Calculated properties

hafnium nickel aluminum germanide (Hf₃NiAl₃Ge₂) in P-62m, no. 189 was studied in DFT-r2SCAN, where its Im ε_inter at ħω = 0.5 eV equals 46, its Im ε_inter at ħω = 0.75 eV equals 36, its Im ε_inter at ħω = 1 eV equals 31, its Im ε_inter at ħω = 1.25 eV equals 28, its Im ε_inter at ħω = 1.5 eV equals 25 and its Im ε_inter at ħω = 2 eV equals 24.

Within r²SCAN+rVV10, indium antimonide (InSb₃) in P4/nmm, no. 129 is found to have an Im ε_inter at ħω = 0.5 eV of 47, an Im ε_inter at ħω = 0.75 eV of 28, an Im ε_inter at ħω = 1 eV of 28, an Im ε_inter at ħω = 1.25 eV of 30, an Im ε_inter at ħω = 1.5 eV of 25 and an Im ε_inter at ħω = 2 eV of 27.

Within DFT-r2SCAN, the Mg-Pt-Au compound Mg₆PtAu₂ in P-62m, no. 189 is found to have an Im ε_inter at ħω = 3 eV of 6.0 and an Im ε_inter at ħω = 5 eV of 2.5.

Within DFT-r2SCAN, Mg2Rh6C in Fm-3m is found to have an Im ε_inter at ħω = 0.5 eV of 119, an Im ε_inter at ħω = 0.75 eV of 96, an Im ε_inter at ħω = 1 eV of 63, an Im ε_inter at ħω = 1.25 eV of 33, an Im ε_inter at ħω = 1.5 eV of 24 and an Im ε_inter at ħω = 2 eV of 12.

Within DFT-r2SCAN, lanthanum platinum silicide (LaPt₅Si₃) in Cmcm, no. 63 is found to have an Im ε_inter at ħω = 0.5 eV of 35, an Im ε_inter at ħω = 0.75 eV of 31, an Im ε_inter at ħω = 1 eV of 28, an Im ε_inter at ħω = 1.25 eV of 26, an Im ε_inter at ħω = 1.5 eV of 22 and an Im ε_inter at ħω = 2 eV of 18.

Within DFT-r2SCAN, the Ca-Ag-Zn-Al compound Ca₂Ag₅Zn₂Al in P4/mbm, no. 127 is found to have an Im ε_inter at ħω = 0.5 eV of 136, an Im ε_inter at ħω = 0.75 eV of 65, an Im ε_inter at ħω = 1 eV of 35, an Im ε_inter at ħω = 1.25 eV of 20, an Im ε_inter at ħω = 1.5 eV of 14 and an Im ε_inter at ħω = 2 eV of 7.5.

the Mg-Zn-In compound Mg₄Zn₂In₅ in P2/m, no. 10 was studied in DFT-r2SCAN, where its Im ε_inter at ħω = 0.5 eV equals 166, its Im ε_inter at ħω = 0.75 eV equals 113, its Im ε_inter at ħω = 1 eV equals 69, its Im ε_inter at ħω = 1.25 eV equals 40, its Im ε_inter at ħω = 1.5 eV equals 26 and its Im ε_inter at ħω = 2 eV equals 14.

PtCu2Ga2 in C2/m was studied in DFT-r2SCAN, where its Im ε_inter at ħω = 0.5 eV equals 59, its Im ε_inter at ħω = 0.75 eV equals 37, its Im ε_inter at ħω = 1 eV equals 33, its Im ε_inter at ħω = 1.25 eV equals 28, its Im ε_inter at ħω = 1.5 eV equals 23 and its Im ε_inter at ħω = 2 eV equals 16.

Within DFT-r2SCAN, Ca2PtIn8 in P4/mmm is found to have an Im ε_inter at ħω = 0.5 eV of 73, an Im ε_inter at ħω = 0.75 eV of 66, an Im ε_inter at ħω = 1 eV of 62, an Im ε_inter at ħω = 1.25 eV of 47, an Im ε_inter at ħω = 1.5 eV of 37 and an Im ε_inter at ħω = 2 eV of 21.

Within r²SCAN+rVV10, the Hf-Sn-Bi compound HfSnBi in P4/nmm, no. 129 is found to have an Im ε_inter at ħω = 0.5 eV of 27, an Im ε_inter at ħω = 0.75 eV of 25, an Im ε_inter at ħω = 1 eV of 21, an Im ε_inter at ħω = 1.25 eV of 15, an Im ε_inter at ħω = 1.5 eV of 16 and an Im ε_inter at ħω = 2 eV of 19.

Sr2Pt3InAl4 in P-4m2 was studied in DFT-r2SCAN, where its Im ε_inter at ħω = 0.5 eV equals 58, its Im ε_inter at ħω = 0.75 eV equals 41, its Im ε_inter at ħω = 1 eV equals 34, its Im ε_inter at ħω = 1.25 eV equals 25, its Im ε_inter at ħω = 1.5 eV equals 20 and its Im ε_inter at ħω = 2 eV equals 15.

Within DFT-r2SCAN, the Nb-V-In compound Nb₃V₈In in P3m1, no. 156 is found to have an Im ε_inter at ħω = 0.5 eV of 116, an Im ε_inter at ħω = 0.75 eV of 70, an Im ε_inter at ħω = 1 eV of 54, an Im ε_inter at ħω = 1.25 eV of 43, an Im ε_inter at ħω = 1.5 eV of 35 and an Im ε_inter at ħω = 2 eV of 28.